Crystal & Symmetry & Case & Method & Remark & Result \\
\hline
Mg2Cd4S3Se3 & P-3m1 & Br-on-S substitution (next to 6 Mg), site fraction 1/9 & revTPSS & - & mean density of states in a window of roughly ±0.4 eV centred on EF 0.055 states/eV per atom \\
MnNbSi & P-62m & - & DFT-PBEsol & - & mean density of states in a window of roughly ±0.4 eV centred on EF 0.758 states/eV per atom; DOS spin polarization near EF 19.19 %; maximum site-projected spin moment 0.694 μB \\
CV2 & P-3m1 & - & WC & - & mean density of states in a window of roughly ±0.4 eV centred on EF 0.604 states/eV per atom \\
Co3Nb & P4/mmm & biaxially strained by -2% in the (001) plane & revPBE & - & mean density of states in a window of roughly ±0.4 eV centred on EF 1.073 states/eV per atom \\
TaNb2TiC4 & P2/m & neutral Ta vacancy, supercell of 32 atoms & DFT-PBEsol & - & mean density of states in a window of roughly ±0.4 eV centred on EF 0.288 states/eV per atom \\
NbMoS4 & P-6m2 & - & PBE+D3(BJ) & - & mean density of states in a window of roughly ±0.4 eV centred on EF 0.364 states/eV per atom \\
CrNbO4 & I-4m2 & - & DFT-PBE & - & mean density of states in a window of roughly ±0.4 eV centred on EF 0.114 states/eV per atom; DOS spin polarization near EF 64.84 %; maximum site-projected spin moment 2.759 μB \\
α-Rh2As & - & Sn-on-As substitution, site fraction 1/8 & DFT-PBEsol & - & mean density of states in a window of roughly ±0.4 eV centred on EF 0.449 states/eV per atom \\
CrB-type YbSi & Cmcm & - & DFT (r2SCAN) & doubtful: the average over energy may be far from the value at the Fermi level itself, and can even change the other way & mean density of states in a window of roughly ±0.4 eV centred on EF 5.931 states/eV per atom \\
beta-brass (ZnCu) & Pm-3m & Li-on-Zn substitution, site fraction 1/16 & DFT (r2SCAN) & - & mean density of states in a window of roughly ±0.4 eV centred on EF 0.249 states/eV per atom \\
A15 Nb3Ge & Pm-3n & Bi-on-Ge substitution, doped with 25% bismuth & DFT (r2SCAN) & doubtful & mean density of states in a window of roughly ±0.4 eV centred on EF 0.844 states/eV per atom \\
Co3RuSi4 & R3 & - & DFT-PBEsol & - & mean density of states in a window of roughly ±0.4 eV centred on EF 0.518 states/eV per atom; DOS spin polarization near EF -27.72 %; maximum site-projected spin moment 0.286 μB \\
Mo5W3 & Pmmm & - & DFT-PBE & - & mean density of states in a window of roughly ±0.4 eV centred on EF 0.582 states/eV per atom \\
Hf4N3 & R3m & Zr-on-Hf substitution (site 2 of 4), doped with 6.25% zirconium & DFT (r2SCAN) & doubtful & mean density of states in a window of roughly ±0.4 eV centred on EF 0.392 states/eV per atom \\
orthorhombic PtSi & Pnma & neutral C interstitial, 32-atom cell & optB88-vdW & - & mean density of states in a window of roughly ±0.4 eV centred on EF 0.265 states/eV per atom \\
NiCo3Si4 & R3 & Cu-on-Ni substitution, site fraction 1/4 & DFT (r2SCAN) & - & mean density of states in a window of roughly ±0.4 eV centred on EF 0.346 states/eV per atom \\